Calculated properties

[r2SCAN] amorphous Si0.5B0.34Zr0.16O1.7N0.09 (remark: a learned potential made the glass): static k value = 5.722